{"formula": "Q³ α-cristobalite SiO2(101) surface (4.9 SiOH nm⁻²)", "case": "band of the bend of OH bonded to Si (mixed with the Si-O stretch of OH bonded to Si; the 3rd highest in wavenumber of 3 such; one mode per cell) at the reacting site after the step O-H* + SiMe2(NMe2)2 → O-SiMe(NMe2)2* + CH4, computational cell 1.6 nm² in area", "xc": "DFT (PBEsol)", "remark": "not checked against measurements; the product may have lower forms", "IR intensity per cell with the field normal to the surface [km/mol]": 3.7}